Relaxed structures from a DFT study of the reaction C-H* + ZnEt2 → C-ZnEt* + C2H6 (ligand exchange on a hydrogen-ended surface) on diamond(111), with one H on each top C atom

They can include metastable forms and reference structures, such as a clean host or a free molecule. Learned potentials proposed many of the starting structures, and made any amorphous part.

A slab (C100H42Zn), relaxed in r2SCAN+rVV10 with the first 48 atoms held:
143
Lattice="10.0616 0 0 -5.0308 8.7136 0 0 0 25" pbc="T T F"
H 1.258 0.726 6
H 3.773 0.726 6
H 6.288 0.726 6
H 8.804 0.726 6
H 0 2.905 6
H 2.515 2.905 6
H 5.031 2.905 6
H 7.546 2.905 6
H -1.258 5.083 6
H 1.258 5.083 6
H 3.773 5.083 6
H 6.288 5.083 6
H -2.515 7.261 6
H 0 7.261 6
H 2.515 7.261 6
H 5.031 7.261 6
C 1.258 0.726 7.101
C 3.773 0.726 7.101
C 6.288 0.726 7.101
C 8.804 0.726 7.101
C 0 2.905 7.101
C 2.515 2.905 7.101
C 5.031 2.905 7.101
C 7.546 2.905 7.101
C -1.258 5.083 7.101
C 1.258 5.083 7.101
C 3.773 5.083 7.101
C 6.288 5.083 7.101
C -2.515 7.261 7.101
C 0 7.261 7.101
C 2.515 7.261 7.101
C 5.031 7.261 7.101
C 0 0 7.615
C 2.515 0 7.615
C 5.031 0 7.615
C 7.546 0 7.615
C -1.258 2.178 7.615
C 1.258 2.178 7.615
C 3.773 2.178 7.615
C 6.288 2.178 7.615
C -2.515 4.357 7.615
C 0 4.357 7.615
C 2.515 4.357 7.615
C 5.031 4.357 7.615
C -3.773 6.535 7.615
C -1.258 6.535 7.615
C 1.258 6.535 7.615
C 3.773 6.535 7.615
C 0 0 9.155
C 2.515 0 9.155
C 5.031 0 9.155
C 7.546 0 9.155
C -1.258 2.178 9.155
C 1.258 2.179 9.154
C 3.773 2.179 9.155
C 6.288 2.178 9.155
C -2.516 4.357 9.155
C 0 4.357 9.155
C 2.515 4.357 9.155
C 5.031 4.357 9.156
C -3.773 6.535 9.155
C -1.258 6.535 9.155
C 1.258 6.535 9.155
C 3.773 6.535 9.156
C 0 1.452 9.666
C 2.515 1.453 9.667
C 5.031 1.452 9.668
C 7.546 1.452 9.668
C -1.258 3.631 9.667
C 1.258 3.631 9.667
C 3.773 3.631 9.668
C 6.288 3.631 9.668
C -2.515 5.809 9.668
C 0 5.809 9.668
C 2.515 5.809 9.668
C 5.031 5.809 9.668
C -3.773 7.987 9.667
C -1.258 7.987 9.668
C 1.258 7.987 9.668
C 3.773 7.987 9.668
C 0 1.452 11.211
C 2.515 1.452 11.214
C 5.031 1.452 11.215
C 7.546 1.452 11.216
C -1.258 3.631 11.215
C 1.257 3.631 11.213
C 3.773 3.63 11.216
C 6.289 3.631 11.215
C -2.516 5.809 11.216
C 0 5.809 11.215
C 2.515 5.809 11.216
C 5.031 5.809 11.216
C -3.773 7.987 11.215
C -1.258 7.988 11.215
C 1.258 7.988 11.216
C 3.773 7.988 11.216
C 1.256 0.727 11.698
C 3.773 0.726 11.703
C 6.288 0.726 11.703
C 8.805 0.726 11.7
C 0.001 2.904 11.698
C 2.515 2.904 11.701
C 5.032 2.904 11.702
C 7.546 2.905 11.703
C -1.258 5.083 11.702
C 1.257 5.082 11.702
C 3.773 5.083 11.703
C 6.289 5.083 11.703
C -2.515 7.261 11.702
C 0 7.262 11.703
C 2.515 7.261 11.703
C 5.031 7.262 11.703
H 1.254 0.729 12.802
H 3.774 0.726 12.806
H 6.285 0.726 12.807
H 8.808 0.727 12.806
H 0.002 2.901 12.802
H 2.512 2.904 12.806
H 5.035 2.904 12.806
H 7.545 2.907 12.806
H -1.258 5.085 12.807
H 1.256 5.08 12.807
H 3.773 5.082 12.808
H 6.29 5.081 12.807
H -2.515 7.261 12.806
H -0.001 7.262 12.808
H 2.515 7.262 12.808
H 5.032 7.264 12.808
H 2.312 0.16 14.72
H -1.015 3.562 14.722
H 7.702 1.374 14.756
H 3.661 2.348 14.763
Zn 0.651 1.862 15.517
C 2.294 0.839 15.579
H 4.479 1.037 15.599
C 3.584 1.669 15.617
C 7.781 2.046 15.616
H 6.884 2.674 15.609
C -0.994 2.881 15.579
H 2.248 0.189 16.461
H 7.728 1.421 16.511
H 3.644 2.284 16.518
H -0.95 3.528 16.463

A slab (C100H42Zn), relaxed in r2SCAN+rVV10 with the first 48 atoms held:
143
Lattice="10.0616 0 0 -5.0308 8.7136 0 0 0 25" pbc="T T F"
H 1.258 0.726 6
H 3.773 0.726 6
H 6.288 0.726 6
H 8.804 0.726 6
H 0 2.905 6
H 2.515 2.905 6
H 5.031 2.905 6
H 7.546 2.905 6
H -1.258 5.083 6
H 1.258 5.083 6
H 3.773 5.083 6
H 6.288 5.083 6
H -2.515 7.261 6
H 0 7.261 6
H 2.515 7.261 6
H 5.031 7.261 6
C 1.258 0.726 7.101
C 3.773 0.726 7.101
C 6.288 0.726 7.101
C 8.804 0.726 7.101
C 0 2.905 7.101
C 2.515 2.905 7.101
C 5.031 2.905 7.101
C 7.546 2.905 7.101
C -1.258 5.083 7.101
C 1.258 5.083 7.101
C 3.773 5.083 7.101
C 6.288 5.083 7.101
C -2.515 7.261 7.101
C 0 7.261 7.101
C 2.515 7.261 7.101
C 5.031 7.261 7.101
C 0 0 7.615
C 2.515 0 7.615
C 5.031 0 7.615
C 7.546 0 7.615
C -1.258 2.178 7.615
C 1.258 2.178 7.615
C 3.773 2.178 7.615
C 6.288 2.178 7.615
C -2.515 4.357 7.615
C 0 4.357 7.615
C 2.515 4.357 7.615
C 5.031 4.357 7.615
C -3.773 6.535 7.615
C -1.258 6.535 7.615
C 1.258 6.535 7.615
C 3.773 6.535 7.615
C 0 0 9.155
C 2.515 0 9.155
C 5.031 0 9.155
C 7.546 0 9.155
C -1.258 2.179 9.155
C 1.258 2.178 9.154
C 3.773 2.179 9.155
C 6.289 2.178 9.155
C -2.515 4.357 9.155
C 0 4.357 9.155
C 2.515 4.357 9.155
C 5.031 4.357 9.155
C -3.773 6.535 9.155
C -1.258 6.535 9.155
C 1.258 6.535 9.155
C 3.773 6.535 9.155
C 0 1.452 9.667
C 2.516 1.452 9.666
C 5.031 1.452 9.668
C 7.546 1.452 9.668
C -1.258 3.631 9.668
C 1.258 3.631 9.666
C 3.773 3.631 9.668
C 6.289 3.631 9.668
C -2.515 5.809 9.668
C 0 5.809 9.668
C 2.516 5.809 9.668
C 5.031 5.809 9.668
C -3.773 7.987 9.667
C -1.258 7.988 9.668
C 1.258 7.987 9.668
C 3.773 7.987 9.667
C 0 1.452 11.214
C 2.515 1.452 11.212
C 5.031 1.453 11.216
C 7.547 1.452 11.215
C -1.258 3.631 11.216
C 1.258 3.631 11.213
C 3.773 3.631 11.215
C 6.288 3.631 11.215
C -2.516 5.809 11.216
C 0 5.809 11.216
C 2.516 5.809 11.216
C 5.031 5.809 11.215
C -3.773 7.987 11.215
C -1.258 7.988 11.216
C 1.258 7.988 11.215
C 3.773 7.988 11.215
C 1.258 0.727 11.699
C 3.772 0.727 11.701
C 6.289 0.726 11.702
C 8.804 0.726 11.702
C 0.001 2.904 11.7
C 2.514 2.904 11.699
C 5.031 2.905 11.703
C 7.546 2.904 11.703
C -1.258 5.083 11.703
C 1.258 5.083 11.702
C 3.773 5.083 11.703
C 6.288 5.083 11.704
C -2.516 7.262 11.702
C 0 7.262 11.703
C 2.516 7.262 11.703
C 5.031 7.261 11.702
H 1.26 0.729 12.803
H 3.769 0.728 12.806
H 6.293 0.726 12.806
H 8.804 0.724 12.806
H 0.005 2.904 12.806
H 2.511 2.902 12.803
H 5.033 2.905 12.807
H 7.543 2.903 12.808
H -1.258 5.082 12.808
H 1.258 5.081 12.807
H 3.774 5.084 12.807
H 6.287 5.084 12.809
H -2.517 7.261 12.807
H 0.001 7.263 12.807
H 2.516 7.263 12.807
H 5.03 7.26 12.806
H 4.996 1.22 14.747
H 3.633 3.394 14.742
H -1.036 2.154 14.762
H -4.722 8.675 14.773
Zn 1.976 1.681 15.536
C 0.33 0.663 15.614
H 8.209 0.87 15.64
C 9.105 1.499 15.634
C 4.913 1.879 15.616
H 5.805 2.515 15.615
C 3.621 2.703 15.593
H 0.374 0.036 16.513
H 4.975 1.243 16.502
H -1.009 2.14 16.517
H 3.577 3.343 16.483

A slab (C100H42Zn), relaxed in r2SCAN+rVV10 with the first 48 atoms held:
143
Lattice="10.0616 0 0 -5.0308 8.7136 0 0 0 25" pbc="T T F"
H 1.258 0.726 6
H 3.773 0.726 6
H 6.288 0.726 6
H 8.804 0.726 6
H 0 2.905 6
H 2.515 2.905 6
H 5.031 2.905 6
H 7.546 2.905 6
H -1.258 5.083 6
H 1.258 5.083 6
H 3.773 5.083 6
H 6.288 5.083 6
H -2.515 7.261 6
H 0 7.261 6
H 2.515 7.261 6
H 5.031 7.261 6
C 1.258 0.726 7.101
C 3.773 0.726 7.101
C 6.288 0.726 7.101
C 8.804 0.726 7.101
C 0 2.905 7.101
C 2.515 2.905 7.101
C 5.031 2.905 7.101
C 7.546 2.905 7.101
C -1.258 5.083 7.101
C 1.258 5.083 7.101
C 3.773 5.083 7.101
C 6.288 5.083 7.101
C -2.515 7.261 7.101
C 0 7.261 7.101
C 2.515 7.261 7.101
C 5.031 7.261 7.101
C 0 0 7.615
C 2.515 0 7.615
C 5.031 0 7.615
C 7.546 0 7.615
C -1.258 2.178 7.615
C 1.258 2.178 7.615
C 3.773 2.178 7.615
C 6.288 2.178 7.615
C -2.515 4.357 7.615
C 0 4.357 7.615
C 2.515 4.357 7.615
C 5.031 4.357 7.615
C -3.773 6.535 7.615
C -1.258 6.535 7.615
C 1.258 6.535 7.615
C 3.773 6.535 7.615
C 0 0 9.155
C 2.515 0 9.155
C 5.031 0 9.155
C 7.546 0 9.155
C -1.258 2.178 9.155
C 1.258 2.179 9.155
C 3.773 2.178 9.155
C 6.288 2.178 9.155
C -2.516 4.357 9.155
C 0 4.357 9.155
C 2.515 4.357 9.155
C 5.031 4.357 9.155
C -3.773 6.535 9.155
C -1.258 6.535 9.155
C 1.258 6.535 9.155
C 3.773 6.535 9.156
C 0 1.452 9.666
C 2.515 1.453 9.667
C 5.031 1.452 9.667
C 7.546 1.452 9.667
C -1.258 3.631 9.668
C 1.258 3.631 9.667
C 3.773 3.631 9.668
C 6.288 3.631 9.667
C -2.516 5.809 9.667
C 0 5.809 9.667
C 2.515 5.809 9.668
C 5.031 5.809 9.668
C -3.773 7.987 9.667
C -1.258 7.987 9.667
C 1.258 7.987 9.668
C 3.773 7.987 9.668
C 0 1.452 11.213
C 2.515 1.452 11.214
C 5.031 1.452 11.214
C 7.546 1.452 11.215
C -1.258 3.631 11.216
C 1.258 3.63 11.215
C 3.773 3.63 11.216
C 6.288 3.631 11.214
C -2.515 5.809 11.214
C 0 5.809 11.215
C 2.515 5.809 11.216
C 5.031 5.809 11.216
C -3.773 7.987 11.215
C -1.258 7.988 11.214
C 1.258 7.987 11.216
C 3.773 7.988 11.216
C 1.256 0.727 11.699
C 3.774 0.726 11.702
C 6.288 0.726 11.702
C 8.804 0.727 11.701
C 0.001 2.903 11.7
C 2.515 2.904 11.702
C 5.031 2.904 11.702
C 7.545 2.904 11.702
C -1.258 5.084 11.702
C 1.257 5.083 11.702
C 3.773 5.083 11.703
C 6.289 5.083 11.702
C -2.515 7.261 11.701
C 0 7.262 11.703
C 2.515 7.261 11.703
C 5.031 7.262 11.703
H 1.253 0.73 12.803
H 3.776 0.726 12.804
H 6.287 0.727 12.807
H 8.804 0.728 12.807
H 0.005 2.9 12.805
H 2.514 2.903 12.808
H 5.034 2.905 12.805
H 7.541 2.903 12.805
H -1.258 5.09 12.805
H 1.256 5.081 12.807
H 3.773 5.082 12.808
H 6.291 5.082 12.807
H -2.514 7.258 12.805
H -0.002 7.262 12.808
H 2.515 7.261 12.807
H 5.032 7.263 12.808
H -1.251 3.564 14.55
H 2.455 0.073 14.571
H 3.892 2.182 14.845
H 4.751 0.728 15.334
H -0.032 4.568 15.31
C 2.571 0.576 15.537
C -0.882 3.911 15.516
C 3.887 1.362 15.568
Zn 1.003 1.652 15.888
H -1.67 4.533 15.954
H -2.432 8.486 16.282
C -0.504 2.736 16.423
H 4.071 1.803 16.55
H 8.69 2.08 16.56
H -0.259 3.106 17.427

A slab (C100H42Zn), relaxed in r2SCAN+rVV10 with the first 48 atoms held:
143
Lattice="10.0616 0 0 -5.0308 8.7136 0 0 0 25" pbc="T T F"
H 1.258 0.726 6
H 3.773 0.726 6
H 6.288 0.726 6
H 8.804 0.726 6
H 0 2.904 6
H 2.515 2.904 6
H 5.031 2.904 6
H 7.546 2.904 6
H -1.258 5.083 6
H 1.258 5.083 6
H 3.773 5.083 6
H 6.288 5.083 6
H -2.515 7.261 6
H 0 7.261 6
H 2.515 7.261 6
H 5.031 7.261 6
C 1.258 0.726 7.101
C 3.773 0.726 7.101
C 6.288 0.726 7.101
C 8.804 0.726 7.101
C 0 2.904 7.101
C 2.515 2.904 7.101
C 5.031 2.904 7.101
C 7.546 2.904 7.101
C -1.258 5.083 7.101
C 1.258 5.083 7.101
C 3.773 5.083 7.101
C 6.288 5.083 7.101
C -2.515 7.261 7.101
C 0 7.261 7.101
C 2.515 7.261 7.101
C 5.031 7.261 7.101
C 0 0 7.614
C 2.515 0 7.614
C 5.031 0 7.614
C 7.546 0 7.614
C -1.258 2.178 7.614
C 1.258 2.178 7.614
C 3.773 2.178 7.614
C 6.288 2.178 7.614
C -2.515 4.357 7.614
C 0 4.357 7.614
C 2.515 4.357 7.614
C 5.031 4.357 7.614
C -3.773 6.535 7.614
C -1.258 6.535 7.614
C 1.258 6.535 7.614
C 3.773 6.535 7.614
C 0 0 9.154
C 2.515 0 9.154
C 5.031 0 9.155
C 7.546 0 9.155
C -1.258 2.178 9.155
C 1.258 2.178 9.154
C 3.773 2.178 9.154
C 6.288 2.178 9.155
C -2.515 4.357 9.155
C 0 4.357 9.155
C 2.515 4.357 9.155
C 5.031 4.357 9.155
C -3.773 6.535 9.154
C -1.258 6.535 9.155
C 1.258 6.535 9.155
C 3.773 6.535 9.155
C 0 1.452 9.666
C 2.515 1.452 9.666
C 5.031 1.452 9.667
C 7.546 1.452 9.667
C -1.258 3.631 9.667
C 1.258 3.631 9.667
C 3.773 3.631 9.667
C 6.288 3.631 9.667
C -2.516 5.809 9.667
C 0 5.809 9.667
C 2.515 5.809 9.667
C 5.031 5.809 9.667
C -3.773 7.987 9.666
C -1.258 7.987 9.667
C 1.257 7.987 9.667
C 3.773 7.987 9.667
C 0 1.452 11.214
C 2.515 1.452 11.213
C 5.031 1.452 11.215
C 7.546 1.452 11.216
C -1.258 3.631 11.216
C 1.258 3.631 11.214
C 3.773 3.63 11.214
C 6.288 3.631 11.216
C -2.516 5.809 11.214
C 0 5.809 11.214
C 2.515 5.809 11.215
C 5.031 5.809 11.215
C -3.773 7.987 11.214
C -1.258 7.987 11.215
C 1.258 7.987 11.215
C 3.773 7.987 11.214
C 1.257 0.727 11.698
C 3.773 0.727 11.701
C 6.288 0.726 11.702
C 8.804 0.726 11.701
C 0 2.904 11.701
C 2.516 2.904 11.7
C 5.031 2.905 11.702
C 7.546 2.905 11.703
C -1.258 5.084 11.702
C 1.257 5.083 11.702
C 3.773 5.083 11.702
C 6.289 5.083 11.702
C -2.516 7.261 11.702
C 0 7.261 11.703
C 2.515 7.261 11.702
C 5.03 7.261 11.701
H 1.259 0.727 12.804
H 3.771 0.729 12.806
H 6.288 0.725 12.807
H 8.805 0.725 12.807
H 0.004 2.902 12.805
H 2.518 2.901 12.804
H 5.03 2.906 12.806
H 7.546 2.906 12.807
H -1.257 5.088 12.806
H 1.254 5.085 12.805
H 3.772 5.082 12.807
H 6.289 5.085 12.807
H -2.517 7.258 12.805
H -0.001 7.258 12.807
H 2.516 7.26 12.807
H 5.027 7.26 12.804
H 1.616 3.846 14.705
H -4.071 7.868 14.713
H -0.941 3.571 14.762
H -1.523 8.16 14.785
Zn 1.277 1.503 15.526
C 1.092 3.427 15.571
C -0.352 3.939 15.607
H -0.397 5.032 15.572
H -2.054 6.704 15.611
C -2.111 7.797 15.632
C -3.56 8.294 15.583
H 1.637 3.798 16.448
H -0.871 3.625 16.516
H -4.109 7.92 16.456
H -1.598 8.127 16.539

A slab (C98H36Zn), relaxed in r2SCAN+rVV10 with the first 48 atoms held:
135
Lattice="10.0616 0 0 -5.0308 8.7136 0 0 0 25" pbc="T T F"
H 1.258 0.726 6
H 3.773 0.726 6
H 6.288 0.726 6
H 8.804 0.726 6
H 0 2.905 6
H 2.515 2.905 6
H 5.031 2.905 6
H 7.546 2.905 6
H -1.258 5.083 6
H 1.258 5.083 6
H 3.773 5.083 6
H 6.288 5.083 6
H -2.515 7.261 6
H 0 7.261 6
H 2.515 7.261 6
H 5.031 7.261 6
C 1.258 0.726 7.101
C 3.773 0.726 7.101
C 6.288 0.726 7.101
C 8.804 0.726 7.101
C 0 2.905 7.101
C 2.515 2.905 7.101
C 5.031 2.905 7.101
C 7.546 2.905 7.101
C -1.258 5.083 7.101
C 1.258 5.083 7.101
C 3.773 5.083 7.101
C 6.288 5.083 7.101
C -2.515 7.261 7.101
C 0 7.261 7.101
C 2.515 7.261 7.101
C 5.031 7.261 7.101
C 0 0 7.615
C 2.515 0 7.615
C 5.031 0 7.615
C 7.546 0 7.615
C -1.258 2.178 7.615
C 1.258 2.178 7.615
C 3.773 2.178 7.615
C 6.288 2.178 7.615
C -2.515 4.357 7.615
C 0 4.357 7.615
C 2.515 4.357 7.615
C 5.031 4.357 7.615
C -3.773 6.535 7.615
C -1.258 6.535 7.615
C 1.258 6.535 7.615
C 3.773 6.535 7.615
C 0 0 9.156
C 2.515 0 9.156
C 5.031 0 9.155
C 7.546 0 9.155
C -1.257 2.178 9.155
C 1.258 2.178 9.156
C 3.773 2.178 9.155
C 6.288 2.178 9.155
C -2.516 4.357 9.155
C 0 4.357 9.155
C 2.515 4.357 9.155
C 5.031 4.357 9.155
C -3.773 6.536 9.155
C -1.258 6.535 9.155
C 1.258 6.535 9.155
C 3.773 6.535 9.155
C 0 1.452 9.669
C 2.515 1.452 9.669
C 5.031 1.452 9.666
C 7.546 1.452 9.666
C -1.258 3.631 9.666
C 1.258 3.63 9.667
C 3.773 3.631 9.666
C 6.288 3.631 9.667
C -2.516 5.809 9.666
C 0 5.809 9.668
C 2.515 5.809 9.668
C 5.031 5.809 9.667
C -3.773 7.988 9.669
C -1.258 7.988 9.668
C 1.258 7.987 9.667
C 3.774 7.988 9.668
C 0.004 1.449 11.221
C 2.51 1.45 11.22
C 5.032 1.453 11.214
C 7.546 1.452 11.213
C -1.258 3.631 11.214
C 1.257 3.631 11.216
C 3.774 3.631 11.213
C 6.288 3.631 11.215
C -2.516 5.808 11.214
C 0 5.809 11.215
C 2.515 5.809 11.215
C 5.031 5.808 11.214
C -3.773 7.993 11.221
C -1.258 7.987 11.216
C 1.258 7.987 11.215
C 3.773 7.987 11.216
C 1.257 0.725 11.731
C 3.775 0.728 11.698
C 6.289 0.726 11.701
C 8.802 0.727 11.698
C -0.002 2.905 11.698
C 2.518 2.905 11.699
C 5.031 2.905 11.701
C 7.546 2.905 11.701
C -1.258 5.083 11.701
C 1.258 5.083 11.703
C 3.773 5.083 11.702
C 6.288 5.083 11.701
C -2.516 7.259 11.699
C 0 7.262 11.703
C 2.515 7.261 11.703
C 5.031 7.26 11.699
H 3.783 0.728 12.807
H 6.289 0.726 12.806
H 8.794 0.727 12.807
H -0.007 2.913 12.807
H 2.523 2.915 12.807
H 5.03 2.905 12.806
H 7.547 2.905 12.806
H -1.259 5.083 12.806
H 1.258 5.083 12.807
H 3.774 5.081 12.806
H 6.288 5.083 12.806
H -2.513 7.253 12.807
H 0 7.261 12.807
H 2.515 7.261 12.807
H 5.028 7.255 12.807
Zn 1.284 0.77 13.704
C 1.387 0.945 15.628
H 3.145 2.248 15.682
H 1.622 3.121 15.674
H 1.892 0.065 16.041
H 0.374 0.931 16.044
C 2.117 2.224 16.055
H 2.17 2.326 17.144

A slab (C98H36Zn), relaxed in r2SCAN+rVV10 with the first 48 atoms held:
135
Lattice="10.0616 0 0 -5.0308 8.7136 0 0 0 25" pbc="T T F"
H 1.258 0.726 6
H 3.773 0.726 6
H 6.288 0.726 6
H 8.804 0.726 6
H 0 2.905 6
H 2.515 2.905 6
H 5.031 2.905 6
H 7.546 2.905 6
H -1.258 5.083 6
H 1.258 5.083 6
H 3.773 5.083 6
H 6.288 5.083 6
H -2.515 7.261 6
H 0 7.261 6
H 2.515 7.261 6
H 5.031 7.261 6
C 1.258 0.726 7.101
C 3.773 0.726 7.101
C 6.288 0.726 7.101
C 8.804 0.726 7.101
C 0 2.905 7.101
C 2.515 2.905 7.101
C 5.031 2.905 7.101
C 7.546 2.905 7.101
C -1.258 5.083 7.101
C 1.258 5.083 7.101
C 3.773 5.083 7.101
C 6.288 5.083 7.101
C -2.515 7.261 7.101
C 0 7.261 7.101
C 2.515 7.261 7.101
C 5.031 7.261 7.101
C 0 0 7.615
C 2.515 0 7.615
C 5.031 0 7.615
C 7.546 0 7.615
C -1.258 2.178 7.615
C 1.258 2.178 7.615
C 3.773 2.178 7.615
C 6.288 2.178 7.615
C -2.515 4.357 7.615
C 0 4.357 7.615
C 2.515 4.357 7.615
C 5.031 4.357 7.615
C -3.773 6.535 7.615
C -1.258 6.535 7.615
C 1.258 6.535 7.615
C 3.773 6.535 7.615
C 0.001 0 9.156
C 2.515 0 9.156
C 5.031 0 9.155
C 7.546 0 9.155
C -1.257 2.178 9.155
C 1.258 2.178 9.156
C 3.773 2.178 9.155
C 6.288 2.178 9.155
C -2.515 4.357 9.154
C 0 4.357 9.155
C 2.515 4.357 9.155
C 5.031 4.357 9.154
C -3.773 6.536 9.155
C -1.258 6.535 9.155
C 1.258 6.535 9.155
C 3.773 6.535 9.155
C 0.001 1.452 9.669
C 2.515 1.452 9.669
C 5.031 1.452 9.667
C 7.546 1.452 9.666
C -1.258 3.631 9.666
C 1.258 3.63 9.668
C 3.773 3.631 9.667
C 6.289 3.631 9.667
C -2.516 5.809 9.666
C 0 5.809 9.668
C 2.515 5.809 9.668
C 5.031 5.809 9.666
C -3.773 7.988 9.668
C -1.258 7.988 9.667
C 1.258 7.987 9.668
C 3.773 7.988 9.667
C 0.005 1.45 11.221
C 2.511 1.45 11.222
C 5.031 1.453 11.214
C 7.545 1.453 11.213
C -1.258 3.631 11.214
C 1.258 3.63 11.216
C 3.774 3.631 11.214
C 6.288 3.631 11.215
C -2.515 5.808 11.213
C 0 5.809 11.215
C 2.515 5.809 11.215
C 5.031 5.808 11.213
C -3.773 7.993 11.219
C -1.258 7.988 11.216
C 1.258 7.987 11.215
C 3.773 7.987 11.216
C 1.259 0.728 11.731
C 3.774 0.728 11.699
C 6.289 0.726 11.701
C 8.803 0.728 11.698
C -0.002 2.905 11.699
C 2.517 2.905 11.7
C 5.031 2.905 11.701
C 7.546 2.905 11.701
C -1.258 5.083 11.701
C 1.258 5.083 11.703
C 3.773 5.083 11.702
C 6.288 5.083 11.701
C -2.516 7.259 11.698
C 0 7.261 11.703
C 2.515 7.261 11.703
C 5.031 7.259 11.698
H 3.781 0.728 12.807
H 6.289 0.727 12.806
H 8.793 0.727 12.807
H -0.005 2.911 12.807
H 2.52 2.909 12.807
H 5.031 2.904 12.806
H 7.547 2.904 12.806
H -1.259 5.082 12.806
H 1.258 5.083 12.807
H 3.775 5.084 12.806
H 6.288 5.084 12.806
H 5.025 7.248 12.806
H -2.512 7.251 12.807
H 0 7.261 12.807
H 2.516 7.261 12.807
Zn 1.213 0.653 13.702
H 4.482 7.63 15.517
C 1.062 0.397 15.615
H -3.975 6.921 15.568
H 0.452 1.201 16.04
C 5.479 7.745 15.952
H 2.05 0.492 16.078
H 5.376 7.592 17.031

A slab (C98H36Zn), relaxed in r2SCAN+rVV10 with the first 48 atoms held:
135
Lattice="10.0616 0 0 -5.0308 8.7136 0 0 0 25" pbc="T T F"
H 1.258 0.726 6
H 3.773 0.726 6
H 6.288 0.726 6
H 8.804 0.726 6
H 0 2.904 6
H 2.515 2.904 6
H 5.031 2.904 6
H 7.546 2.904 6
H -1.258 5.083 6
H 1.258 5.083 6
H 3.773 5.083 6
H 6.288 5.083 6
H -2.515 7.261 6
H 0 7.261 6
H 2.515 7.261 6
H 5.031 7.261 6
C 1.258 0.726 7.101
C 3.773 0.726 7.101
C 6.288 0.726 7.101
C 8.804 0.726 7.101
C 0 2.904 7.101
C 2.515 2.904 7.101
C 5.031 2.904 7.101
C 7.546 2.904 7.101
C -1.258 5.083 7.101
C 1.258 5.083 7.101
C 3.773 5.083 7.101
C 6.288 5.083 7.101
C -2.515 7.261 7.101
C 0 7.261 7.101
C 2.515 7.261 7.101
C 5.031 7.261 7.101
C 0 0 7.614
C 2.515 0 7.614
C 5.031 0 7.614
C 7.546 0 7.614
C -1.258 2.178 7.614
C 1.258 2.178 7.614
C 3.773 2.178 7.614
C 6.288 2.178 7.614
C -2.515 4.357 7.614
C 0 4.357 7.614
C 2.515 4.357 7.614
C 5.031 4.357 7.614
C -3.773 6.535 7.614
C -1.258 6.535 7.614
C 1.258 6.535 7.614
C 3.773 6.535 7.614
C 0.001 0 9.156
C 2.515 0 9.156
C 5.03 0 9.155
C 7.546 0 9.155
C -1.258 2.178 9.154
C 1.258 2.178 9.156
C 3.773 2.178 9.155
C 6.288 2.178 9.154
C -2.516 4.357 9.154
C 0 4.357 9.155
C 2.515 4.357 9.155
C 5.031 4.357 9.154
C -3.773 6.536 9.154
C -1.258 6.535 9.155
C 1.258 6.535 9.155
C 3.773 6.535 9.155
C 0 1.452 9.668
C 2.515 1.452 9.669
C 5.031 1.452 9.666
C 7.546 1.452 9.666
C -1.258 3.631 9.666
C 1.258 3.63 9.667
C 3.773 3.631 9.666
C 6.288 3.631 9.667
C -2.516 5.809 9.666
C 0 5.809 9.667
C 2.515 5.809 9.667
C 5.031 5.809 9.666
C -3.773 7.988 9.669
C -1.258 7.988 9.667
C 1.258 7.987 9.667
C 3.773 7.987 9.667
C 0.005 1.449 11.219
C 2.511 1.449 11.221
C 5.031 1.452 11.214
C 7.545 1.453 11.213
C -1.259 3.631 11.213
C 1.257 3.631 11.215
C 3.774 3.631 11.213
C 6.288 3.631 11.214
C -2.516 5.809 11.214
C 0 5.809 11.215
C 2.515 5.809 11.215
C 5.031 5.808 11.213
C -3.773 7.993 11.221
C -1.258 7.988 11.216
C 1.258 7.987 11.215
C 3.773 7.987 11.215
C 1.259 0.725 11.731
C 3.774 0.728 11.699
C 6.288 0.726 11.701
C 8.802 0.728 11.697
C -0.002 2.905 11.697
C 2.517 2.905 11.699
C 5.031 2.904 11.701
C 7.546 2.905 11.701
C -1.258 5.083 11.701
C 1.258 5.083 11.702
C 3.773 5.083 11.701
C 6.288 5.083 11.701
C -2.516 7.259 11.699
C 0 7.261 11.703
C 2.515 7.261 11.702
C 5.031 7.26 11.698
H 3.78 0.727 12.807
H 6.29 0.727 12.805
H 8.79 0.728 12.806
H -0.008 2.914 12.806
H 2.522 2.912 12.807
H 5.031 2.905 12.805
H 7.548 2.904 12.806
H -1.259 5.082 12.806
H 1.257 5.083 12.807
H 3.774 5.082 12.805
H 6.288 5.083 12.805
H -2.513 7.254 12.807
H 0 7.261 12.807
H 2.515 7.261 12.807
H 5.027 7.253 12.807
Zn 1.188 0.766 13.704
C 0.956 0.902 15.62
H 8.847 1.191 15.584
H -0.305 2.693 15.59
C -0.319 1.673 15.986
H 1.832 1.39 16.059
H -4.105 8.61 16.053
H -0.458 1.754 17.068
